PET-OMat-S (machine-learned potential) gives Ru6Zn5P (Immm) a cell volume per atom of 13.6 Å3/atom.